Simulation summary

DFT-r2SCAN run on ScGe2SbSeS4 (space group Cm) finished: E_f = -0.7 eV atom⁻¹